DFT results

r2SCAN predicts that H_i-Ga_Ti in rutile TiO2 (in the q = 0 charge state) (remark: such values missed their lab check, which had only other elements) has an initial-state chemical shift of the titanium 2p binding energy for one atom 2.5 Å from the centre of the defect, referenced to the perfect lattice of -0.10 eV, an initial-state Ti 2p core-level binding-energy shift relative to the perfect crystal (single atom 2.9 Å from the defect center, lower value of the 2 inequivalent sites at that distance) of -0.22 eV, an initial-state Ti 2p core-level shift (CLS, binding-energy scale) from pristine bulk for one atom in the shell 2.9 Å from the defect center, higher in value of the shell's 2 site classes of -0.11 eV, an initial-state chemical shift of the titanium 2p binding energy for one atom 3.4 Å from the centre of the defect, referenced to the perfect lattice of -0.10 eV and an initial-state chemical shift of the titanium 2p binding energy for one atom 3.8 Å from the centre of the defect, referenced to the perfect lattice of -0.03 eV.